Calculations on AgAuAl2Te4 (I-42m) with r2SCAN+rVV10 yield a rigidity modulus of 16.7 GPa, a modulus of elasticity in tension of 45.4 GPa, a Poisson's ratio of 0.36, a density of 6.03 g/cm^3, a modulus of hydrostatic compression of 54.5 GPa and an A^U of 0.72.

With r2SCAN+U, we obtain for CoCuGaO4 (Imma, #74) a rigidity modulus of 75.3 GPa, a modulus of elasticity in tension of 200 GPa, a Poisson's ratio of 0.33, a density of 5.94 g/cm^3, a modulus of hydrostatic compression of 191 GPa and an A^U of 0.62.

Calculations on As2K2S6Sn (P-3, #147) with r2SCAN+rVV10 yield a rigidity modulus of 18.8 GPa, a modulus of elasticity in tension of 47.7 GPa, a Poisson's ratio of 0.27, a density of 3.23 g/cm^3, a modulus of hydrostatic compression of 32.0 GPa and an A^U of 1.1. Experimentally, As2K2S6Sn (phase not stated) has a density of 3.18 g/cm³ (calculated from X-ray cell).

Calculations on AgSe6Ti3 (R-3, #148) with r2SCAN meta-GGA yield a rigidity modulus of 24.2 GPa, a modulus of elasticity in tension of 61.7 GPa, a Poisson's ratio of 0.27, a density of 5.40 g/cm^3, a modulus of hydrostatic compression of 41.2 GPa and an A^U of 1.9.

With r2SCAN+rVV10, we obtain for SbSc4Te3 (I4/mmm, #139) a rigidity modulus of 36.9 GPa, a modulus of elasticity in tension of 94.2 GPa, a Poisson's ratio of 0.28, a density of 5.65 g/cm^3, a modulus of hydrostatic compression of 69.9 GPa and an A^U of 1.8.

Calculations on Heusler GaNbRu2 (Fm-3m, #225) with r2SCAN meta-GGA yield a rigidity modulus of 124 GPa, a modulus of elasticity in tension of 319 GPa, a Poisson's ratio of 0.29, a density of 10.4 g/cm^3, a modulus of hydrostatic compression of 252 GPa and an A^U of 0.00.

With r2SCAN meta-GGA, we obtain for In2SSc2 (R-3m, #166) a rigidity modulus of 27.4 GPa, a modulus of elasticity in tension of 72.6 GPa, a Poisson's ratio of 0.32, a density of 5.17 g/cm^3, a modulus of hydrostatic compression of 66.0 GPa and an A^U of 1.7.

With r2SCAN+U+rVV10, we obtain for Br8Mg3Mn (R-3m, #166) a rigidity modulus of 12.1 GPa, a modulus of elasticity in tension of 30.5 GPa, a Poisson's ratio of 0.26, a density of 3.98 g/cm^3, a modulus of hydrostatic compression of 18.9 GPa and an A^U of 3.0.

With r2SCAN meta-GGA, we obtain for Sm3Ga5O12 (samarium gallium garnet) (Ia-3d, #230) a rigidity modulus of 86.8 GPa, a modulus of elasticity in tension of 223 GPa, a Poisson's ratio of 0.29, a density of 6.86 g/cm^3, a modulus of hydrostatic compression of 174 GPa and an A^U of 0.01. When it is measured, the shear modulus is 85.06 GPa (garnet, cubic, 293 K, Hill average of single-crystal constants, ultrasonic pulse), the Poisson's ratio is 0.285 (garnet, 293 K, Hill average of single-crystal elastic constants, ultrasonic pulse), the density is 6.857 g/cm³ (garnet, cubic, 293 K, X-ray) and the bulk modulus is 169.27 GPa (garnet, cubic, 293 K, adiabatic, from single-crystal elastic constants, ultrasonic pulse).

With r2SCAN meta-GGA, we obtain for PtS2 (platinum disulfide) (Fd-3m, #227) a rigidity modulus of 30.6 GPa, a modulus of elasticity in tension of 78.4 GPa, a Poisson's ratio of 0.28, a density of 6.89 g/cm^3, a modulus of hydrostatic compression of 59.7 GPa and an A^U of 0.64. Experimentally, PtS2 (P-3m1) has a density of 7.85 g/cm³ (300 K).

Calculations on Sc2Rh5BeB2 (P4/mbm) with r2SCAN meta-GGA yield a rigidity modulus of 98.0 GPa, a modulus of elasticity in tension of 254 GPa, a Poisson's ratio of 0.30, a density of 8.43 g/cm^3, a modulus of hydrostatic compression of 209 GPa and an A^U of 0.11.

Calculations on K3Pt2O4 (Cmcm) with r2SCAN meta-GGA yield a rigidity modulus of 17.9 GPa, a modulus of elasticity in tension of 47.3 GPa, a Poisson's ratio of 0.32, a density of 5.86 g/cm^3, a modulus of hydrostatic compression of 43.4 GPa and an A^U of 1.4.